First-principles data

We ran HISS on Sr3Ta2TiO9 (space group P-3m1, no. 164) and found that its electronic DOS in a window of about ±0.4 eV centered on the Fermi energy is 0.201 states/eV per atom. When Nb substituting for Al (site 3 of 3) in WAl5 (space group P6322) (1 in 30) is calculated with r²SCAN, the electronic DOS in a window of about ±0.4 eV centered on the Fermi energy is 0.244 states/eV per atom. When Zr6Sn2O (space group P4/mnc, no. 128) is calculated with BEEF-vdW, the electronic DOS in a window of about ±0.4 eV centered on the Fermi energy is 0.715 states/eV per atom. When Sr6LiMgIn4 (space group C2/m, no. 12) is calculated with MVS, the electronic DOS in a window of about ±0.4 eV centered on the Fermi energy is 0.620 states/eV per atom.